DFT results

Ir2AuZn3 [P4/mmm]
functional: PET-OMat-S (machine-learned potential)
volume per atom: 14.6 Å³ per atom

La2Pt3InGa4 [C222]
functional: optB86b-vdW
N(E) within ~0.4 eV of E_F: 0.572 states/eV per atom

Ag4Zn3 [Cmmm], neutral point defect V_Ag (15-fold site), 28-atom supercell
functional: r2SCAN meta-GGA
N(E) within ~0.4 eV of E_F: 0.309 states/eV per atom

CaPt6B2 [P6/mmm], (10-11) surface, 14.4 Å film
functional: SG4
N(E) within ~0.2 eV of E_F: 0.396 states/eV per atom